Computed values

C3Si2 (space group R3m, No. 160), -2% equibiaxial strain in (11-20) by PBEsol -> strain along the (11-20) plane normal 0.831 %